First-principles data

formula, symmetry, system, method, shortest distance between the two Mo atoms [Å]
Ti4MoRh11, Amm2, close pair, r²SCAN, 2.644